LAK predicts that Ca8P2SbAsI4 in P-1, No. 2 (remark: doubtful: it includes the strain energy of another functional's geometry) has a mixing energy relative to Ca4PAsI2 and Ca4PSbI2 in the C2/m structure of 4.250 meV/atom.